Simulation summary

Q: What does PBEsol give for Br substituting for I in a sheet of CdI2 (1 in 24)?
A: The ionisation energy is 6.29 eV.

Task: estimate the WC result for the (010) face of Ca3Cu2O5 (Immm, no. 71) (slab thickness = 7.6 Å).
Answer: ionisation energy 3.94 eV

Task: estimate the HSE06 result for the (010) face of ScBiSe3 (P2_1/m, no. 11) (slab thickness = 5.9 Å).
Answer: ionisation energy 5.43 eV

Task: estimate the TM result for the (0001) face of phenacite-type Ge3N4 (slab thickness = 7.7 Å).
Answer: ionisation energy 5.96 eV